- Zn$_{5}$Al$_{3}$ in Cmmm, orthorhombic: r2SCAN hyperbolic spectral bandwidth Δ(ħω) 0.00 eV, absorptive part ε$_{2}$ of the interband dielectric function averaged from 800 to 2500 nm 22
- Mg$_{5}$Ag$_{2}$Ga in Pbam, orthorhombic: r2SCAN hyperbolic spectral bandwidth Δ(ħω) 0.00 eV, absorptive part ε$_{2}$ of the interband dielectric function averaged from 800 to 2500 nm 77